Simulation summary

CaMgCu in P-62m; r2SCAN; average volume of calcium atoms by Bader partitioning 15.5 Å^3; average volume of magnesium atoms by Bader partitioning 12.2 Å^3; average volume of copper atoms by Bader partitioning 40.3 Å^3
tetragonal In₅AgSe₈ in P4̄2m; r2SCAN+rVV10; average volume of silver atoms by Bader partitioning 23.6 Å^3; average volume of indium atoms by Bader partitioning 21.1 Å^3; average volume of selenium atoms by Bader partitioning 33.3 Å^3
orthorhombic MoHf in Imma; r2SCAN; average volume of hafnium atoms by Bader partitioning 15.7 Å^3; average volume of molybdenum atoms by Bader partitioning 21.1 Å^3
Zr3Ni7P4 in C2/m; r2SCAN; average volume of zirconium atoms by Bader partitioning 12.5 Å^3; average volume of nickel atoms by Bader partitioning 11.4 Å^3; average volume of phosphorus atoms by Bader partitioning 15.4 Å^3